Simulation summary

Tl₂VF₆ [Fm3̄m], Tl_{V}× center, 36-site supercell by r²SCAN => average outward movement of the atoms coordinating the defect site 0.312 angstrom, displacement d_max of the most displaced host atom 0.312 angstrom
BaMo₆Te₆ [P6̄], V_{Mo}× center (site 1 of 2), 26-site supercell by r²SCAN => average outward movement of the atoms coordinating the defect site -0.039 angstrom, displacement d_max of the most displaced host atom 0.101 angstrom
CrNbCN [R3m], N_{C}× center, 28-site supercell by r²SCAN => average outward movement of the atoms coordinating the defect site 0.022 angstrom, displacement d_max of the most displaced host atom 0.045 angstrom
ordered Mg₀.₂₅Cd₀.₇₅S₀.₅Se₀.₅ [Amm2], V_{S}× center (next to 2 Cd and 2 Mg), 32-site supercell by HSE => average outward movement of the atoms coordinating the defect site -0.207 angstrom, displacement d_max of the most displaced host atom 0.636 angstrom